Ni in an interstitial position (Ni_i) in zinc telluride [F-43m, No. 216] was studied in r2SCAN+rVV10, where its nearest-neighbour distance d_NN of Ni (neighbour: Te), charge +1 equals 2.54 Å.